{"compound": "orthorhombic intermetallic Nb₆GaSn", "space_group": "Amm2", "method": "r2SCAN", "ε2^inter(3 eV)": 21, "ε2^inter(5 eV)": 12}
{"compound": "monoclinic PtAu₂F₈ (platinum gold fluoride)", "space_group": "P2₁/c", "method": "r2SCAN", "electron density-of-states effective mass [mₑ]": 2.1, "NC (300 K) [cm^-3]": 7.5e+19, "CB1–CB2 separation within the CBM spin channel [eV]": 0.11, "energy distance to the bottom of the conduction band of opposite spin [eV]": 1.00, "hole effective mass [mₑ]": 6.8, "density of states effective mass of holes [mₑ]": 7.8}